First-principles data

formula	symmetry	system	method	remark	result
4H-SiC	-	pair made of silicon-site gallium and silicon-site gallium (Ga_Si–Ga_Si), 4H polytype, charge -1, spin 1/2, on the hexagonal site of Si and the hexagonal site of Si, about Cs symmetry, nucleus: Si with 4 C at 1.82 to 1.90 Å, 1.82 Å from the atom with the most spin	HSE	the isotropic part lacks core polarization	smallest-magnitude principal value of the ²⁹Si hyperfine tensor 22.1 MHz; intermediate-magnitude principal value of the ²⁹Si hyperfine tensor 22.6 MHz; largest-magnitude principal value of the ²⁹Si hyperfine tensor 22.6 MHz
amorphous Ga-Zn-O with Ga:Zn = 1:5	-	O atom (bonded to 1 Ga and 2 Zn at 1.85 to 1.98 Å), non-defective cell, melt-quench realization 3	HSE06 on r²SCAN geometries	such values missed their lab check; a learned potential made the glass	¹⁷O QCC (C_Q) 5.10 MHz
Ni-Al compound NiAl	Pm-3m	nickel-site cadmium (Cd_Ni)	PBEsol on r²SCAN geometries	not checked against measurements	dissolution energy of Cd with elemental bulk Cd and Ni as reference states 2.61 eV
amorphous In-Ga-O with In:Ga = 2:1	-	O atom (bonded to 1 In and 2 Ga; 2.54 Å from the defect) at interstitial H (charge +1; as a hydroxyl; nearest metals Ga at 2.4 Å, In at 2.6 Å, Ga at 2.8 Å, Ga at 2.9 Å and In at 3.0 Å)	LAK on r²SCAN geometries	such values missed their lab check; a learned potential made the glass	¹⁷O QCC (C_Q) 5.19 MHz
diamond cubic Si	Fd-3m	pair made of a nickel interstitial defect and a sulfur substitutional (Ni_i–S_Si), charge +1, spin 1/2, about C1 symmetry, nucleus: Si with 1 Ni at 2.28 Å and 3 Si at 2.31 to 2.34 Å, 2.28 Å from the atom with the most spin	PBEsol on HSE06 geometries	-	integrated spin magnetization in the atom's Voronoi volume 0.099 electrons
two-dimensional NbOBr2 monolayer with the NbOI2-type lattice	-	ε_halogen-bridged = +2%, other axis fixed, relaxed from a polar start	GGA-PBEsol	the same calculation in r2SCAN+rVV10 missed its lab check	polar displacement of the metal atoms along the metal–oxygen chains 0.099 Å
the transition state in the aqueous cleavage of the Si-O bond of Si(CH2CH2CF3)(CH3)2-OSiH3 (a cluster model of a silylated oxide or low-k film) by H3PO4	-	3 further explicit waters, etchant at 1 mol/L, direct path with no adduct; at this point: Si-O forms, Si-O breaks and 3 H transfers	B3LYP-D4/C-PCM	-	length of the Si–O bond to the leaving group 1.900 Å; imaginary frequency magnitude 516 cm-1; Si···O distance for the bond being formed 2.110 Å; attack angle relative to the bond to the leaving group 179 °
an O vacancy with added 2 H near the interface of HfO2/SiO2 on Si(001) (model 2)	-	0.0 Å into the Si from interface 1, the upper (001) face of Si against SiO2	r²SCAN	one site in one model; one charge is only metastable; the same calculation in HSE06 missed its lab check	(+2/0) charge transition level above the Si VBM -0.57 eV; (+1/0) charge transition level above the Si VBM -1.36 eV
α-Al2O3	R-3c	interstitial Fe, net spin 2 μB at charge +2 and 3 μB at charge +1, in a metastable form at charge +2	r²SCAN	a lower electronic state was found; such energies were too low in their lab check	photon energy of vertical emission on electron capture at charge +2, if radiative 2.43 eV; vertical excitation energy from the defect level to the CBM, initial charge state +1 5.24 eV; vertical transition energy for radiative hole capture, initial charge state +1 1.91 eV; vertical photoionization energy for hole emission from charge state +2 4.73 eV
baddeleyite (ZrO2)	-	pair made of an oxygen vacancy and zirconium-site titanium (V_O–Ti_Zr), lowest formation energy configuration for each q	r²SCAN	not checked against measurements	relaxation volume for q = +2, E_F at the VBM -5.9 Å3; ΔV_rel (q = +2, E_F = E_C) -5.6 Å3; gradient of formation energy against tensile biaxial strain, (001) plane, charge +2, p-type limit (E_F at VBM) 124 meV/%; formation energy strain slope, uniaxial tension ∥ [100], q = +2, E_F − E_VBM = 0 65 meV/%
gas-phase reaction Rh(hfac)(CO)2 + AlH(CH3)2 → RhH(CO)2 + Al(hfac)(CH3)2	-	hfac: hexafluoroacetylacetonate	PBE0-D3(BJ)//ωB97X-D3(BJ)	not checked against measurements	H(products) − H(reactants) at 298 K -90.3 kJ mol⁻¹
gaseous LaH2(NH2)	-	name: amidodihydridolanthanum	binary-encounter-Bethe (BEB) theory on G0W0 levels//ωB97X-D3(BJ)	not checked against measurements	10 eV total electron ionisation (EI) cross-section 0.760 Å²; 12 eV total electron ionisation (EI) cross-section 2.13 Å²; 15 eV total electron ionisation (EI) cross-section 4.03 Å²; 20 eV total electron ionisation (EI) cross-section 6.36 Å²; 30 eV total electron ionisation (EI) cross-section 8.91 Å²; 50 eV total electron ionisation (EI) cross-section 10.7 Å²
c-BN	-	pair made of a hydrogen interstitial defect and boron-site magnesium (H_i–Mg_B), charge +1, spin 1/2, about Cs symmetry, nucleus: Mg with 4 N at 1.83 to 1.86 Å, part of the defect, 1.86 Å from the atom with the most spin	HSE	probably depends on the cell's size	C_Q(²⁵Mg) -12.6 MHz; EFG asymmetry parameter η 0.40; integrated spin magnetization in the atom's Voronoi volume 0.021 electrons; PAW-sphere s spin population of the atom -0.004 electrons; site-projected net spin of p character (PAW sphere) 0.013 electrons; d-projected spin magnetization within the atom's PAW sphere 0.009 electrons
Ru(C6H6)(tmm) adsorbed on Ru(0001) precovered with 3.1 tmm per nm²	-	1.59 nm² cell, tmm: trimethylenemethane	r²SCAN+rVV10//rev-vdW-DF2	the same calculation in rev-vdW-DF2 missed its lab check on clean surfaces	ΔE_ads (negative for stable adsorption) -0.64 eV
6-cation-layer rutile (P42/mnm) GeO2(101) slab in vacuum	-	2×1 cell (46 Å²), 1 O on each side, each exchanged for 2 F	r²SCAN+rVV10	not checked against measurements	layer-averaged bond length for cation layer 1 (layer 1 outermost, both faces averaged) 1.817 Å; layer-averaged bond length for cation layer 2 (layer 1 outermost, both faces averaged) 1.885 Å; layer-averaged bond length for cation layer 3 (layer 1 outermost, both faces averaged) 1.888 Å
α-cristobalite SiO2(101) surface with 4.9 single silanol groups per nm²	-	band of the bend of CH bonded to two C and Ru (the 2nd highest in wavenumber of 5 such; one mode per cell) at the reacting site before the step O-Ru(C5H5)* + H2O → O-Ru(OH)* + CpH (earlier: RuCp2 binds at O-H and loses Cp as CpH), supercell cross-section 1.6 nm²	GGA-PBEsol	not checked against measurements; rough, from few k-points	in-plane infrared intensity I_x + I_y per cell 0.1 km/mol
(11-21)[1-100] symmetric tilt boundary in hexagonal close-packed Ti	-	loaded normal to the GB at 0 K, lateral dimensions fixed, 36-site bicrystal, minimum width 5.1 Å, GB spacing 13 Å, 450 eV cutoff, strain relative to the clean bicrystal length, tension positive	RPBE	a lower structure of the boundary may exist; the cell's two boundaries interact	normal stress under 30% tensile strain 15.7 GPa
anatase (TiO2)	-	hafnium interstitial defect (Hf_i), in the lowest-lying minimum on its diffusion path	r²SCAN	not checked against measurements	lowest principal value of the elastic dipole tensor for q = +4, E_F = E_VBM (positive = expansive) 26.1 eV; elastic dipole tensor, middle principal component, q = +4, E_F at VBM, positive if the defect expands the lattice 36.3 eV; highest principal component of the elastic dipole tensor, P_max (charge state +4, Fermi level at the valence band maximum, positive for expansion of the host) 38.4 eV
reaction Ni(CH2CHCH2)2* → Ni(CH2CHCH2)* + CH2CHCH2* on Ni-terminated δ-Ni2Si(100) (axes b < a < c) precovered with 2.9 CH2CHCH2 per nm²	-	cell cross-section 1.05 nm^2	harmonic transition-state theory on rev-vdW-DF2	this method missed its lab check on clean surfaces' barriers; the saddle has no imaginary mode on a rigid slab; may be too fast, as any rise to the separated fragments isn't counted	log10(k_1/s⁻¹), forward step, T = 200 °C 4.1; log10(k_1/s⁻¹), forward step, T = 300 °C 5.6; log10(k_1/s⁻¹), forward step, T = 400 °C 6.7; log10 of the reactive uptake coefficient at 300 °C, excluding site blocking by the layer -5.3
reaction of WHCl4 with H2 to form WH2Cl3 and HCl in the gas phase	-	-	r²SCAN-D4//ωB97X-D3(BJ) (ωB97X-V for some structures)	the same calculation in ωB97M-V missed its lab check on activation energies; strong spin-orbit coupling is left out	activation enthalpy at 298 K relative to the separated reactants on the doublet surface 79.2 kJ mol⁻¹
rhenium at the coincidence-lattice interface of copper (111) with the (0001) face of β-phase Si3N4	-	1 solute per 0.50 nm², 9:1 surface unit cell match, twist angle 0°, Si3N4 strain -0.3% and -0.3%	GGA-PBEsol	the same calculation in r2SCAN missed its lab check; an idealized interface, with no sites tried inside the Si3N4; the fracture surfaces are metastable; the conductor would break within itself first; holds only for this coverage, as the guest rebuilds the face; includes a transfer of charge that parted faces wouldn't have	solute-induced change in the work of separation per solute atom in the Rice-Wang model, solute on the Si3N4 side after fracture (negative = embrittling) 0.08 eV
ZB InP	-	pair made of a phosphorus vacancy and indium-site silicon (V_P–Si_In), charge 0, Cs symmetry, local vibrational mode: the 4th highest of 6, in a phonon gap	r²SCAN	-	fractional contribution of a nearby indium atom to the kinetic energy of the mode (3rd highest of 3 such contributions) 0.04; vibration angle of the defect's Si atom from a ⟨111⟩ direction 7 °
intermediate species formed as Ta(OH)3Br2 and H2O undergo gas-phase protonolysis to Ta(OH)4Br and HBr	-	multiplicity = 1, with the newly formed Ta-O bond, the pre-existing H-O bond and no other reacting bond	PBE0-D3(BJ)//ωB97X-D3(BJ)	not checked against measurements	enthalpy minus the summed enthalpies of the isolated reactants, all at 298 K -18.3 kJ mol⁻¹
amorphous In-Zn-O with In:Zn = 1:2	-	metal atom (of those within 4 Å) whose 1s level changes most at an O vacancy (charge +2)	HSE06 ΔSCF on r²SCAN geometries	not checked against measurements; a learned potential made the glass; some sites include a lasting rearrangement of the glass	1σ scatter in ΔE_B(Zn 2p) over 22 sites where the atom is Zn 0.37 eV
amino-functionalized (001) facet of monoclinic-phase HfO2, carrying 3.8 NH2 bridges and 3.8 OH bridges per nm²	-	O atom (in C7H5CoO2; bonded to C, and to 2 Hf of the surface) of reacted CoCp(CO)2 (turned into C7H7CoNO2 (with NH2 from the slab, on Hf)), adsorbed at a surface density of 0.95 × 10¹⁴ per cm²	r²SCAN ΔSCF on r²SCAN+rVV10 geometries	not checked against measurements; the surface is metastable, as it has a lower form; other products may be lower	initial-state part of the O 1s shift (relative to O bonded to C in gaseous CoCp(CO)2) -1.38 eV
amorphous oxide with a metal composition of In:Ga:Zn = 4:1:1	-	O atom (bonded to 4 In; 3.46 Å from the defect) at interstitial H (charge +1; as a hydroxyl; nearest metals In at 2.4 Å, In at 2.6 Å, In at 2.7 Å, Ga at 2.8 Å and Ga at 2.8 Å)	LAK on r²SCAN geometries	such values missed their lab check; a learned potential made the glass; includes a lasting rearrangement of the glass	¹⁷O QCC (C_Q) -1.64 MHz
the reaction Ni(Cp)* → Ni(cyclo[CCHCHCHCH])* + H* on Al-terminated Ni2Al3(10-11)	-	-	r²SCAN+rVV10//rev-vdW-DF2	this method puts whole depositions too far uphill	reaction energy with each species adsorbed separately 0.27 eV
β-Ga2O3	C2/m	silicon interstitial defect (Si_i), charge state +4, free-carrier scattering neglected, directionally averaged	PBEsol (partly with r²SCAN force constants) + T-matrix and Boltzmann transport	the same calculation in r2SCAN missed its lab check on dopants that give free carriers; the defect's scattering is probably a little low; rough, as a distortion around the defect is nearly unstable	concentration of defects at which the phonon thermal conductivity at 300 K falls by 10% 6.6e+18 cm^-3; concentration of defects at which the phonon thermal conductivity at 300 K falls by 50% 1e+20 cm^-3
polar Pca2_1 ZrO2(001) slab between the (110) faces of two molybdenum electrodes shorted together	-	8 cation planes thick, bcc Mo strained to fit the film, abrupt single-domain model, polarization counted from cubic fluorite, with 1/2 F added for each outermost cation at its top interface, polarized toward the top interface	HSE06 band edges on the r²SCAN+rVV10 line-up	this method missed its lab check	electron barrier height for polarization directed away from the interface 1.82 eV; electron injection barrier at the electrode to which the polarization points 1.95 eV; hole barrier height for polarization directed away from the interface 3.71 eV; hole injection barrier at the electrode to which the polarization points 3.59 eV
SiO2 on polar GaN surfaces	-	Ga atom (bonded to 1 F at 1.77 Å and 3 N at 1.93 to 1.96 Å; bonded to the added F; 0.8 Å into the GaN from the interface at the Ga face (0001) of GaN) at an O vacancy with added 2 F (charge 0; 0.9 Å into the amorphous SiO2 from the interface at the Ga face (0001) of GaN) in a stack	HSE06 ΔSCF	atoms' shifts narrowly missed their lab check; one small model of the interface	Ga 2p XPS peak shift towards higher binding energy from the mean peak position inside defect-free GaN 0.00 eV
amorphous ZrF4	-	top Zr atom (originally bonded to 6 F) carrying 3 H (the surface has 3 F fewer), 1.39 nm^2 surface supercell	r²SCAN+rVV10	one site of one small amorphous model	Bader partial charge on the zirconium atom 2.64 e; total ligand charge by Bader partitioning -1.59 e; Δz of the Zr atom (positive outward) -0.40 Å; length of the shortest bond between Zr and a surface atom 2.03 Å; no. of Zr-surface bonds left 3
pristine Ir(111)	-	band of the skeletal bend at N bonded to two C and two Ir (mixed with the skeletal bend at Ir bonded to 9 Ir and N; the 3rd highest in wavenumber of 3 such; one mode per cell) at the reacting site before the step SiMe3* → SiMe2* + Me* (earlier: SiMe3(NMe2) dissociates at its bond to NMe2), supercell cross-section 1.0 nm²	rev-vdW-DF2	such values missed their lab check in r2SCAN+rVV10	harm. freq. 322 cm-1